Computed values

DFT-PBEsol predicts that Sn8CuAu (C222, No. 21) (uniaxial strain ∥ [100]: +1%) (remark: doubtful) has a density of electronic states g(E) within roughly 0.2 eV on either side of the Fermi level of 0.464 states/eV per atom. r2SCAN+D3(BJ) gives Sn2CuAu (P-3m1, No. 164) a density of electronic states g(E) within roughly 0.2 eV on either side of the Fermi level of 0.305 states/eV per atom and an avg. Fermi velocity vF of 12.08 10⁵ m/s. DFT-r2SCAN predicts that ordered ScGe0.5Si0.5 (Amm2, No. 38) has a density of electronic states g(E) within roughly 0.2 eV on either side of the Fermi level of 0.454 states/eV per atom and an avg. Fermi velocity vF of 4.846 10⁵ m/s. DFT-r2SCAN gives ordered Zr0.75Ti0.25Si (Pm, No. 6) a density of electronic states g(E) within roughly 0.2 eV on either side of the Fermi level of 0.263 states/eV per atom.